wurtzite gallium mononitride (space group #186), arsenic at the nitrogen position next to fluorine at the nitrogen position, charge +1, spin 1/2, about C1 symmetry, nucleus: Ga with 3 N at 1.92 to 1.94 Å, 2.9 Å from the atom with the most spin
functional: PBEsol on HSE06 geometries
remark: this charge is never the stable one
nuclear quadrupole coupling constant (NQCC) of gallium-69: 59.8 MHz
Voronoi spin population of the atom: 0.142 electrons

beta-gallium sesquioxide (space group #12), bismuth at the gallium position, charge +1, spin 1/2, on the Ga site with 6 O at a mean 2.00 Å, about Cs symmetry, nucleus: Ga with 4 O at 1.81 to 1.85 Å, 3.44 Å from the atom with the most spin, mean of 2 alike
functional: PBEsol on HSE06 geometries
nuclear quadrupole coupling constant (NQCC) of gallium-69: -25.3 MHz
Voronoi spin population of the atom: 0.005 electrons